Computed values

| compound | symmetry | system | method | remark | result |
|---|---|---|---|---|---|
| MgLaPt2Al2 | P-3m1 | - | DFT-LDA | - | density of states within about 0.2 eV of the Fermi level 0.609 states/eV per atom |
| NbNiGe | I4/mmm, no. 139 | - | HSE06 hybrid DFT | - | density of states within about 0.2 eV of the Fermi level 0.519 states/eV per atom |
| TaZnGaSi | I-4m2, no. 119 | - | PBEsol+SOC | - | density of states within about 0.2 eV of the Fermi level 0.399 states/eV per atom; mean Fermi velocity 4.426 10⁵ m/s |
| SrPt2Zn3 | P6/mmm, no. 191 | +1.12% shear strain between [11-20] and [1-100] | HSE06 hybrid DFT | - | density of states within about 0.2 eV of the Fermi level 0.322 states/eV per atom; energy relative to the unstrained cell 0.279 meV/atom; shear stress 0.419 GPa |
| Ba2ScTiO6 | Fm-3m, no. 225 | on the lattice of Ba2ScSnO6 | r2SCAN meta-GGA | - | density of states within about 0.2 eV of the Fermi level 0.676 states/eV per atom |
| ZrAuAl | P63/mmc, no. 194 | -3% uniaxial strain along [11-20] | DFT-LDA | - | density of states within about 0.2 eV of the Fermi level 0.649 states/eV per atom |
| Sc3As2Bi | P-3m1 | - | DFT (PBEsol) | - | density of states within about 0.2 eV of the Fermi level 0.322 states/eV per atom; shear modulus (Hill average) 40.79 GPa; Young's modulus (Hill average) 105.0 GPa; elastic constant C11 129.1 GPa; elastic constant C12 50.29 GPa; elastic constant C13 65.64 GPa |
| YZr3 | P63/mmc | - | HSE06 hybrid DFT | - | density of states within about 0.2 eV of the Fermi level 0.649 states/eV per atom |
| NbRuZn2 | P4/mmm, no. 123 | - | HSE06 hybrid DFT | - | density of states within about 0.2 eV of the Fermi level 0.456 states/eV per atom; mean Fermi velocity 6.445 10⁵ m/s |
| Au2Cu | I4/mcm, no. 140 | - | SCAN | doubtful | density of states within about 0.2 eV of the Fermi level 0.312 states/eV per atom |
| NbMoPt4 | Pmmm, no. 47 | - | DFT-LDA | - | density of states within about 0.2 eV of the Fermi level 0.598 states/eV per atom |
| Zr6NiGa2 | P-62m | at 2 GPa | r2SCAN meta-GGA | - | density of states within about 0.2 eV of the Fermi level 1.074 states/eV per atom |
| Ti4Cu | I4/m, no. 87 | - | DFT (PBEsol) | - | density of states within about 0.2 eV of the Fermi level 1.493 states/eV per atom |
| diamond cubic tin | - | - | PBEsol+D3(BJ) | - | density of states within about 0.2 eV of the Fermi level 0.055 states/eV per atom |
| ZrNb2C2 | Immm, no. 71 | - | DFT-LDA | - | density of states within about 0.2 eV of the Fermi level 0.315 states/eV per atom |
| Hf2ZrRh | P4/mmm | +1.6% uniaxial strain along [110], other dimensions held | rVV10 | - | density of states within about 0.2 eV of the Fermi level 1.012 states/eV per atom; mean Fermi velocity 3.267 10⁵ m/s; energy relative to the unstrained cell 3.047 meV/atom; uniaxial stress, positive in tension 3.044 GPa |
| Ba2SrRuSe6 | I4/m, no. 87 | - | DFT (PBEsol) | - | density of states within about 0.2 eV of the Fermi level 0.657 states/eV per atom; spin polarisation near the Fermi level -31.30 %; largest spin moment on one atom 0.468 μB |
| Ti4GaGe | P4/mmm, no. 123 | on the lattice of V4GaGe | HSE06 hybrid DFT | - | density of states within about 0.2 eV of the Fermi level 0.359 states/eV per atom |
| Mo5W4 | P-3m1, no. 164 | - | DFT (PBEsol) | - | density of states within about 0.2 eV of the Fermi level 0.521 states/eV per atom |
| Cd4SnTe5 | R-3m, no. 166 | on the lattice of Pb4SnTe5 | r2SCAN+rVV10 | - | density of states within about 0.2 eV of the Fermi level 0.195 states/eV per atom |
| Nb3Ru4Cu | I4/mmm, no. 139 | - | r2SCAN meta-GGA | - | density of states within about 0.2 eV of the Fermi level 0.308 states/eV per atom |
| CaMnAs | P4/nmm | on the lattice of BaMnAs | HSE06+D3(BJ) | doubtful: it relaxed to a cell whose proportions differ from the given one's by over 8% | density of states within about 0.2 eV of the Fermi level 0.157 states/eV per atom; spin polarisation near the Fermi level -53.96 %; largest spin moment on one atom 4.330 μB |
| CuAl2-type AgIn2 | - | - | DFT (PBEsol) | - | density of states within about 0.2 eV of the Fermi level 0.391 states/eV per atom |
| BeZnB | F-43m | - | HISS | - | density of states within about 0.2 eV of the Fermi level 0.223 states/eV per atom; mean Fermi velocity 11.93 10⁵ m/s |